Calculated properties

* K2Pt (I4/mcm, tetragonal): r²SCAN+rVV10 (remark: the magnetic order is undecided) magnetic moment 0.08 μB per atom